Compound, Space group, Case, experimental value, Method, Remark, low-frequency dielectric constant
tetragonal Ga2SiTe, I-42d, -2% uniaxial strain along [001], -, r²SCAN, doubtful, 14.6
zincblende ZnSe, F-43m, +1.5% uniaxial strain along [110], unstrained ZnSe (F-43m): static permittivity = 8.7, r²SCAN, -, 9.6
Sb2ScAlO6, R3m, +1.5% shear strain between [1-100] and [0001], -, PBEsol, -, 15.4
dolomite-type BaB2SnO6, -, -, static permittivity = 8.5 (low-temperature cofired ceramic), PBEsol, -, 11.0
cubic perovskite CsMgCl3, -, -, -, PBEsol, -, 8.4
orthorhombic Cs2CdTe2, Ibam, on the lattice of Fr2CdTe2, -, r²SCAN, -, 8.6
monoclinic NaAuBaTeSe, P2, -, -, PBEsol, -, 12.3
Ga2S2Te, I41md, -, -, r²SCAN, -, 8.4
orthorhombic Cs2Rb2K3NaS4, Fmm2, -, -, PBEsol, -, 10.6
tetragonal AgInGeTe4, I-4, -, -, PBEsol, doubtful, 15.2
trigonal Na2SnF6, P-31m, on the lattice of Na2TiF6, -, r²SCAN, -, 4.6
matlockite-type BaFCl, P4/nmm, +1.2% shear strain between [001] and [110], -, r2SCAN+D4, -, 8.1
cubic LiTaIrGa, F-43m, -, -, PBEsol, -, 31.5
monoclinic Rb2Cd2SnTe4, C2/m, -, -, PBEsol, -, 23.4
tetragonal BaScSe2F, P4/mmm, -, -, PBEsol, doubtful, 24.4
K2SCl4I2, I4/m, -, -, PBEsol, -, 10.5
monoclinic InTaO4, P21/c, -, -, r²SCAN, -, 20.1
rhombohedral K3Ag3As2, R-3m, -, -, PBEsol, doubtful, 14.0
monoclinic Ca2AlGa3Te8, Pm, -, -, PBEsol, doubtful, 16.4
MgAg2TiS4, I-42m, -, -, r²SCAN, -, 9.7
monoclinic La3NOS2, C2/m, +2.25% shear strain between [100] and [010], -, r²SCAN, -, 17.8
monoclinic InSbO4, P21/c, -, -, r2SCAN+D3(BJ), -, 11.7
trigonal Ca2MgO3, P-3m1, -, -, PBEsol, -, 14.8
AgCu2PS4, Pmn21, +2.4% uniaxial strain along [010], -, r²SCAN, -, 9.6
tetragonal Ba2HfS4, I4/mmm, -, -, r²SCAN, -, 31.3
tetragonal Mg2SnSiN4, I-42m, "-4.5% uniaxial strain along [100], other dimensions held", -, r2SCAN+D3(BJ), -, 8.4
KNbO3, R-3, -, "KNbO3 (Amm2): static permittivity = 700 (293 K, approximate value)", PBEsol, -, 11.9
Ba2ZnF6, P-3m1, -1.5% uniaxial strain along [0001], -, r²SCAN, -, 13.1
monoclinic ZnSc2SeS3, Cm, -, -, PBEsol, -, 9.5
In4SiGe3O14, R-3m, -, -, PBEsol, -, 22.8
monoclinic YAgSSe, P21, -, -, PBEsol, doubtful, 18.2
monoclinic Rb6Au2IBr3, C2, -, -, PBEsol, -, 5.8